First-principles data

Q: What does DFT-PBEsol give for CdSbAlS4 [I-4] (at 6 GPa)?
A: The volume strain ε_V is -14.43 %.